First-principles data

At the ωB97X-D3(BJ) level, gaseous MoF5(hmds)⁺ (doublet, cation of: (bis(trimethylsilyl)amido)pentafluoromolybdenum) (remark: the ion is at best metastable) shows a q_Hirshfeld(Mo) of 1.17 e, a partial charge per F atom (Hirshfeld) of -0.14 e, a Hirshfeld partial charge on the hexamethyldisilazido ligand of 0.52 e, a Hirshfeld spin population ρ_spin(Mo) of 0.03, a Hirshfeld spin density on each fluorine atom of -0.01 and a Hirshfeld spin population on the bis(trimethylsilyl)amido ligand of 0.91.
According to ωB97X-D3(BJ), gaseous Mo(acac)3 (name: tris(acetylacetonato)molybdenum) has a q_Hirshfeld(Mo) of 0.63 e, a Hirshfeld charge on each acetylacetonato ligand of -0.21 e, a Hirshfeld spin population ρ_spin(Mo) of 2.46 and a Hirshfeld spin population on each acetylacetonato ligand of 0.18.